Within r²SCAN+rVV10, corrected for spin-orbit coupling, BSb in F-43m is found to have an E_f of 0.3 eV per atom.